Compound; Space group; System; Method; Remark; Smallest-magnitude principal value of the ²⁹Si hyperfine tensor [MHz]; Middle principal silicon-29 HFC value by magnitude [MHz]; Silicon-29 hyperfine interaction along the principal axis of strongest coupling [MHz]
beta-Si3N4; P63/m; Si on N's site next to interstitial H, charge +1, spin 1/2, on the N site with 3 Si at a mean 1.74 Å, about Cs symmetry, nucleus: Si with 1 H at 1.47 Å and 3 Si at 2.19 to 2.36 Å, part of the defect and with the most spin; HSE; "this charge is never the stable one; the isotropic part lacks core polarization"; -215; -216; -389
3C-SiC; F-43m; N on C's site next to a vacancy of C, 3C polytype, charge 0, spin 1/2, about Cs symmetry, nucleus: Si with 4 C at 1.88 to 1.89 Å, 3.05 Å from the atom with the most spin, mean of 2 alike; HSE; the isotropic part lacks core polarization; -8.05; -8.24; -12.2
silicon; -; substitutional germanium impurity next to a substitutional zinc impurity (Ge_Si–Zn_Si), charge 0, spin 1, about Cs symmetry, nucleus: Si with 4 Si at 2.36 to 2.37 Å, 6.68 Å from the atom with the most spin, mean of 2 alike; HSE; "the ground state is unsure; the isotropic part lacks core polarization"; -3.19; -3.36; -10.4
sinoite (disilicon dinitride oxide); -; nitrogen monovacancy (V_N), charge -2, spin 1/2, about C1 symmetry, nucleus: Si with 1 O at 1.69 Å, 2 N at 1.77 to 1.80 Å and 1 Si at 2.37 Å, 2.37 Å from the atom with the most spin; HSE; the isotropic part lacks core polarization; -55.5; -61.7; -98.9
alpha-quartz silica; P3_221; silicon self-interstitial (Si_i), charge +3, spin 1/2, about C1 symmetry, nucleus: Si with 4 O at 1.58 to 1.79 Å, part of the defect, 3.64 Å from the atom with the most spin; HSE; "this charge is never the stable one; the isotropic part lacks core polarization"; -7.25; -7.93; -11.1